rhombohedral SrAl2PtO6 (R-3) by DFT (r2SCAN) => density 5.530 g/cm³, mean distance to the nearest neighbour 1.960 Å, lattice constant a 5.019 Å, lattice constant c 17.86 Å, mean distance from the Al site to its 3 nearest neighbours 1.879 Å
orthorhombic Sc2NbSb (Ama2) by DFT (r2SCAN) => density 6.064 g/cm³, mean distance to the nearest neighbour 2.804 Å, lattice constant a 5.530 Å, lattice constant b 7.795 Å, lattice constant c 7.740 Å, mean distance from the Sc site to its 14 nearest neighbours 3.208 Å
trigonal GeBi2Sb2Se7 (P3m1) by r²SCAN+rVV10 => density 6.578 g/cm³, mean distance to the nearest neighbour 2.836 Å, lattice constant a 4.067 Å, lattice constant c 22.68 Å, mean distance from the Se site to its first shell of neighbours 2.908 Å
trigonal WReS2Te2 (P-3m1) by r²SCAN+D3(BJ) => density 9.161 g/cm³, mean distance to the nearest neighbour 2.564 Å, lattice constant a 3.269 Å, lattice constant c 27.01 Å, mean distance from the Re site to its 6 nearest neighbours 2.700 Å